| formula | method | remark | adsorption energy from the free atom (negative if bound) [eV] |
|---|---|---|---|
| single tantalum adatom on copper (111) subjected to 3% in-plane biaxial compression | RPBE | the same calculation in r2SCAN+rVV10 missed its lab check on metal adatoms | -3.261 |